Simulation summary

[DFT-r2SCAN] MgCrIr4Ga2 in No. 123, 193Ir Mössbauer resonance: chemical isomer shift of Ir relative to iridium metal = -0.60 mm/s
[DFT-r2SCAN] SrIrIn3Ga in No. 51, 193Ir Mössbauer resonance: chemical isomer shift of Ir relative to iridium metal = -0.36 mm/s
[DFT-r2SCAN] Na2MnIr2S6 in No. 12, 193Ir Mössbauer resonance: chemical isomer shift of Ir relative to iridium metal = -0.85 mm/s
[DFT-r2SCAN] IrNb3(PO4)6 in No. 146, 193Ir Mössbauer resonance: chemical isomer shift of Ir relative to iridium metal = -2.70 mm/s